When ordered Hf0.75Ti0.25B [#65] is calculated with r2SCAN, the V/N is 13.4 Å³ per atom.